We ran HSE06 on Ru_{Ge} in tetragonal germania (ground-state configuration in each charge state) (remark: the supercell may bias an open shell's anisotropy; not checked against measurements) and found that its lowest principal value of the elastic dipole (positive if it expands the crystal) (charge +1, Fermi level at the valence band top) is 3.7 eV, its middle principal value of the elastic dipole (positive if it expands the crystal) (charge +1, Fermi level at the valence band top) is 8.3 eV and its highest principal value of the elastic dipole (positive if it expands the crystal) (charge +1, Fermi level at the valence band top) is 9.0 eV.
We ran PBEsol ΔSCF on r2SCAN+rVV10 geometries on a Hf atom (bonded to 10 C and 2 Cl, and to O of the surface) of intact adsorbed HfCp2Cl2 on 0.25 ML O(hcp)/Ru(0001)-(2×2) (surface coverage 0.99 nm⁻²) (remark: its lab check passed, but had no case like this; its calibration, in a metal, may not carry over; less sure for a transition metal in a compound) and found that its core-level Hf 4f7/2 binding energy (from the Fermi level, calibrated to one measured line) is 16.19 eV.
When a single Zn dopant replacing a host atom 4.6 Å under the Mo(100) surface is calculated with r2SCAN+rVV10 on rescaled rev-vdW-DF2 geometries (remark: the same calculation in rev-vdW-DF2 missed its lab check on pure metals), the substitution energy (Zn taken from solid Zn, Mo returned to solid Mo) is 0.88 eV.
We ran r2SCAN+rVV10 on the reaction SiH4(g) + H* → SiH3* + H2(g) (exchange with a surface group; the molecule's Si atom gives one of its own H atoms to the leaving group, and takes the surface's) at a surface Si atom on Si(111) surface with H termination (1.15 nm² simulation cell) and found that its Si-Si distance at the transition state (a bond that the reaction forms) is 4.10 Å, its Si-H distance at the transition state (a bond that the reaction forms) is 2.87 Å, its H-H distance at the transition state (a bond that the reaction forms) is 1.14 Å, its Si-H distance at the transition state (a bond that the reaction breaks, shortest of 3) is 1.50 Å, its Si-H distance at the transition state (a bond that the reaction breaks, longest of 3) is 1.65 Å and its lower bound on the transition state's imaginary frequency is 1031 cm-1.
When the gas-phase dissociation AlH(NMe3) → Al(NMe3) + H is calculated with PBE0-D3(BJ)//ωB97X-D3(BJ) (remark: not checked against measurements), the bond dissociation energy at 0 K is 2.92 eV.
We ran transition-state theory on ωB97M(2)//PBE0-D3(BJ) with Lindemann falloff on the gas-phase reaction CH3C(NH)NH2 → CH3CN + NH3 (remark: the same calculation in ωB97M-V missed its lab check on main-group rates) and found that its log10 of the rate constant in s⁻¹ (300 °C, in 100 Pa of N2) is -11.2.
We ran DD-PBE0 on V_O in amorphous In-Ga-Zn-O (In:Ga:Zn = 1:1:2 at. ratio) (remark: a learned potential made the glass; not checked against measurements; some of its traps are shallow in r2SCAN, and may ionise in a larger cell) and found that its standard deviation over sites of the transition level (+2/0) is 0.29 eV, its standard deviation over sites of the transition level (+2/0, after any downhill hop at each charge) is 0.35 eV and its standard deviation over sites of the transition level (+2/0, with both charges kept at one site) is 0.27 eV.
When indium-doped HfO2 in the polar Pca2_1 phase, In on 18.8% of cation sites with compensating V_O on 4.69% of O sites (zero stress, one Hf26In6O61 special quasirandom structure (SQS)) is calculated with r2SCAN+rVV10, the volume per cation site is 33.46 Å³ and the mean polar displacement of the anions from their fluorite sites is 0.215 Å.
We ran PBE0-D3(BJ)//ωB97X-D3(BJ) on the gas-phase reaction e + GeHI2 → GeI2 + H⁺ + 2e (remark: not checked against measurements) and found that its thermochemical threshold energy at 0 K is 15.12 eV.
When an O atom (bonded to 1 In and 2 Ga; 3.83 Å from the defect) at interstitial H (charge +1; as a hydroxyl; nearest metals Zn at 2.3 Å, Ga at 2.4 Å, Zn at 2.8 Å, In at 3.0 Å and Ga at 3.1 Å) in amorphous InGaZnO4 is calculated with HSE06 on r2SCAN geometries (remark: such values missed their lab check; a learned potential made the glass; the structure isn't a minimum in HSE06; includes a lasting rearrangement of the glass), the quadrupole coupling C_Q of ¹⁷O is 5.50 MHz.
When an O atom (bonded to 3 In and 1 Ga; 3.43 Å from the defect) at interstitial H (charge -1; as a hydroxyl; nearest metals Ga at 2.4 Å, In at 2.5 Å, Ga at 2.6 Å, In at 2.6 Å and In at 2.7 Å) in a-In-Ga-O (cation ratio In:Ga = 2:1) is calculated with LAK on r2SCAN geometries (remark: such values missed their lab check; a learned potential made the glass; metals trap two of the electrons, and in HSE06 such forms are almost never as stable as charge +1; the sign means little, as η is near 1), the quadrupole coupling C_Q of ¹⁷O is 1.72 MHz.
When anatase TiO2 with 1 Ga for Ti and 1 P for Ti in 8 formula units (lowest arrangement found, stress-free, space group P1, the ideal anatase cell's axes a ≤ b) is calculated with r2SCAN+rVV10 (remark: not checked against measurements; from finite fields, so perhaps 2-3% low), the optical permittivity along a is 5.38, the optical permittivity along b is 4.99 and the optical permittivity along c is 4.41.